crystal, symmetry, case, theory, result
InGa2Sb3, Cmc21, -, PBEsol+D3(BJ), calculated band gap 0.00 eV
Zn8SeTe7, P-42m, -, evGW0@r2SCAN, calculated lowest direct band-gap energy E_dir 2.553 eV
CsBrF2, Pnnm, -, DD-r2SCANH, calculated lowest direct band-gap energy E_dir 8.046 eV
Na2YBiTe4, P2/m, +1% biaxial strain in the (100) plane, GW (G0W0@r2SCAN), calculated lowest direct band-gap energy E_dir 2.278 eV